A two-dimensional crystal of GeBrI (+0.5% in-plane biaxial strain) was studied in PBEsol (remark: doubtful), where its electron affinity equals 4.14 eV.
A sheet of Sn3MgO4 (-0.75% biaxial strain in its plane) was studied in TPSS (remark: doubtful), where its electron affinity equals 1.89 eV.
A two-dimensional crystal of GeS was studied in rev-vdW-DF2, where its electron affinity equals 3.51 eV.
A two-dimensional crystal of CdBr<sub>2</sub> (at the lattice parameters of CdCl<sub>2</sub>) was studied in LDA, where its electron affinity equals 3.85 eV.
Within r2SCAN+rVV10, a two-dimensional crystal of MoSe<sub>2</sub> (-0.5% in-plane biaxial strain) is found to have an electron affinity of 3.79 eV.
A sheet of CdZnF4 (+1.2% uniaxial strain along a shortest lattice vector) was studied in HSE06@PBE, where its electron affinity equals 4.34 eV.
Within rSCAN, a two-dimensional crystal of SnSSe (remark: doubtful) is found to have an electron affinity of 5.92 eV.
A two-dimensional crystal of Bi<sub>2</sub>Te<sub>3</sub> (uniaxial strain of +3% parallel to the shortest primitive vector, no Poisson relaxation) was studied in PBEsol, where its electron affinity equals 4.70 eV.
A two-dimensional crystal of ordered In<sub>0.5</sub>Ga<sub>0.5</sub>S<sub>0.5</sub>Se<sub>0.5</sub> was studied in optB86b-vdW (remark: doubtful), where its electron affinity equals 4.80 eV.
A sheet of CdI2 was studied in HSE06@PBE, where its electron affinity equals 3.58 eV.
Within PBE, a two-dimensional crystal of ordered Sn<sub>0.5</sub>Ge<sub>0.5</sub>Se<sub>1.25</sub>S<sub>0.75</sub> (-2.4% in-plane biaxial strain) (remark: doubtful) is found to have an electron affinity of 5.29 eV.
A sheet of Ga4Se3S (-0.5% biaxial strain in its plane) was studied in PBEsol, where its electron affinity equals 3.74 eV.